First-principles data

formula, case, method, remark, isotropic hyperfine parameter A_iso of ¹⁴N [MHz], ¹⁴N anisotropic hyperfine constant b (A∥ = a + 2b) [MHz], e²Qq/h (¹⁴N) [MHz], asymmetry parameter of the electric-field-gradient (EFG) tensor, local spin population from Voronoi analysis [electrons], net s-electron spin within the atom's projector augmented-wave sphere [electrons]
AlN (aluminium nitride), "magnesium on the aluminum site paired with calcium on the aluminum site (Mg_{Al}–Ca_{Al}), charge 0, spin 1, about Cs symmetry, nucleus: N with 2 Al at 1.87 Å, 1 Mg at 2.06 Å and 1 Ca at 2.25 Å, 3.77 Å from the atom with the most spin", HSE06, the ground state is unsure, 9.93, 17.4, 5.63, 0.19, 0.747, 0.017